Simulation summary

When the reaction NH3(g) → N(surface) + 3/2 H2(g) on initially bare Ni(100), after adsorbing 12.5 N per nm² (0.96 nm² cell) is calculated with RPBE//r2SCAN+rVV10 (remark: r2SCAN+rVV10 missed its lab check; a lower structure may exist; a rebuilt layer, which a real surface needn't reach; its electronic state is in doubt; the slab may be too thin), the cumulative average reaction energy up to this coverage, starting from zero is 0.93 eV.

When the reaction O(surface) + Br2(g) → 2 Br(surface) + 1/2 O2(g) on initially clean amorphous HfO2 with 5.0 O atoms per nm² each replaced by 2 Br (1.20 nm² cell) is calculated with HSE06//r2SCAN+rVV10 (remark: not checked against measurements; a rebuilt layer, which a real surface needn't reach; one patch of a glass that a learned potential made), the cumulative average reaction energy up to this coverage, starting from zero is 0.47 eV.

When the reaction O(surface) + Br2(g) → 2 Br(surface) + 1/2 O2(g) on initially clean wurtzite ZnO (10-10) with 1.5 O per nm² replaced by Br at 2 Br per O (1.34 nm² cell) is calculated with rev-vdW-DF2//r2SCAN+rVV10 (remark: not checked against measurements), the cumulative average reaction energy up to this coverage, starting from zero is -0.97 eV.

We ran RPBE//r2SCAN+rVV10 on the reaction H(surface) + HCl(g) → Cl(surface) + H2(g) on H-passivated Si(111) (one H per top Si atom) in which 0.9 H/nm² have been swapped for Cl (1.15 nm² cell) (remark: r2SCAN+rVV10 missed its lab check on metals) and found that its cumulative average reaction energy up to this coverage, starting from zero is -0.65 eV.

When the reaction OH(surface) + 1/2 Cl2(g) → Cl(surface) + 1/2 O2(g) + 1/2 H2(g) on hydroxylated monoclinic ZrO2(-111), with 4.5 bridging OH per nm², after replacing 3.0 OH per nm² by Cl (1.33 nm² cell) is calculated with r2SCAN+rVV10 (remark: not checked against measurements), the cumulative average reaction energy up to this coverage, starting from zero is 1.04 eV.

We ran rev-vdW-DF2//r2SCAN+rVV10 on the reaction HCl(g) → Cl(surface) + 1/2 H2(g) on Ir(111), with a quarter layer of O in fcc hollows (2×2), after adsorbing 7.9 Cl per nm² (1.02 nm² cell) (remark: r2SCAN+rVV10 missed its lab check) and found that its cumulative average reaction energy up to this coverage, starting from zero is -0.32 eV.

When the reaction H2O(g) → O(surface) + H2(g) on O-adsorbed Cu(100) (θ = 3.9 O/nm², initially adsorbate-free surface) (1.01 nm² cell) is calculated with r2SCAN+rVV10 (remark: this method missed its lab check), the cumulative average reaction energy up to this coverage, starting from zero is 0.16 eV.

We ran r2SCAN+rVV10 on the reaction O(surface) + 2 HBr(g) → 2 Br(surface) + H2O(g) on initially clean amorphous InGaZnO4 with 6.0 O atoms per nm² each replaced by 2 Br (1.16 nm² cell) (remark: not checked against measurements; a rebuilt layer, which a real surface needn't reach; one patch of a glass that a learned potential made) and found that its cumulative average reaction energy up to this coverage, starting from zero is -2.30 eV and its mean energy change of the reaction on going from 3.4 nm⁻² to this coverage is -1.52 eV.

When the reaction HBr(g) → Br(surface) + 1/2 H2(g) on initially clean NiAl(110) after adsorption of 17.3 Br atoms per nm² (0.92 nm² cell) is calculated with rev-vdW-DF2//r2SCAN+rVV10 (remark: r2SCAN+rVV10 missed its lab check; a rebuilt layer, which a real surface needn't reach), the cumulative average reaction energy up to this coverage, starting from zero is -0.84 eV.

When the reaction HBr(g) → Br(surface) + 1/2 H2(g) on clean p(2×2)-reconstructed Ge(100) surface with asymmetric (buckled) dimers after uptake of 4.7 Br atoms/nm² (1.28 nm² cell) is calculated with r2SCAN+rVV10 (remark: this method missed its lab check on metals), the cumulative average reaction energy up to this coverage, starting from zero is -1.44 eV.

When the reaction 1/2 H2(g) → H(surface) on initially clean InP(110) after adsorption of 2.7 H atoms per nm² (1.47 nm² cell) is calculated with HSE06//r2SCAN+rVV10 (remark: r2SCAN+rVV10 missed its lab check on metals), the cumulative average reaction energy up to this coverage, starting from zero is -0.17 eV and the mean energy change of the reaction on going from 1.4 nm⁻² to this coverage is -0.18 eV.

We ran HSE06//r2SCAN+rVV10 on the reaction HCl(g) → Cl(surface) + 1/2 H2(g) on initially bare GaAs(110), after adsorbing 1.5 Cl per nm² (1.35 nm² cell) (remark: r2SCAN+rVV10 missed its lab check on metals) and found that its cumulative average reaction energy up to this coverage, starting from zero is -0.49 eV.